Calculated properties

crystal  symmetry  functional  R(450 nm) [%]  R(550 nm) [%]  R(633 nm) [%]  R(650 nm) [%]
ScFe6Si6  P6/mmm  r2SCAN  44  50  50  50
Zr4C2SbP  P-6m2  r2SCAN  40  48  56  56
hexagonal IrB3  P6_3/mmc  r2SCAN  31  41  49  50
Sr5Al5Bi  P-6m2  r2SCAN  51  46  57  58
tetragonal Ti4CuAu  P4/mmm  r2SCAN  57  61  60  60
Ba5Ag6  Cmmm  r2SCAN  49  58  56  56
tetragonal Ti2Al3  P4/m  r2SCAN  51  52  53  53
orthorhombic SrPdZn  Pnma  r2SCAN  52  63  59  58
hexagonal Ba2Mg6Al3  P-62m  r2SCAN  60  53  53  54
ZrAgInGa  Pmmm  r2SCAN  54  54  50  50
ErRhGa  Pnma  r2SCAN  50  52  55  55
hexagonal LiErGe  P-62m  r2SCAN  54  47  51  50
tetragonal SrCu4Al2  I4/mcm  r2SCAN  48  45  55  60
tetragonal BaAg12  I4/mmm  r2SCAN  75  81  83  83
tetragonal YPtAg2  I4/mmm  r2SCAN  47  49  45  44
tetragonal BaAuAlGe2  I4mm  r2SCAN  47  55  61  61
orthorhombic SrPdZn2Ge  Imm2  r2SCAN  57  58  56  56
rhombohedral Y8SnBi3Te4  R-3m  r²SCAN+rVV10  34  35  33  33
Ba2NiPdZn6  Fm-3m  r2SCAN  56  53  42  41
YbMg  Pm-3m  r2SCAN  55  59  63  64
tetragonal Pd15Ga4Bi  P4/mmm  r2SCAN  65  64  64  64
monoclinic Sr3In4Al2  C2/m  r2SCAN  57  60  58  57
monoclinic V4Mo2Al3C3  C2/c  r2SCAN  50  42  44  46
orthorhombic NbVSi  Pnma  r2SCAN  51  51  55  55